## InGaZnO4 (amorphous), O atom (bonded to 1 In, 1 Ga and 2 Zn; 2.69 Å from the defect) at an O vacancy holding one H (charge -1; as H on metal; the missing O was bonded to 1 In and 2 Ga; nearest metals Ga at 1.5 Å, Zn at 1.6 Å, Zn at 2.3 Å, Ga at 2.5 Å and Ga at 3.0 Å)
LAK on r2SCAN geometries results
remark: such values missed their lab check; a learned potential made the glass; metals trap two of the electrons, and in HSE06 such forms are almost never as stable as charge +1
¹⁷O quadrupole coupling C_Q (eQV_zz/h): -2.33 MHz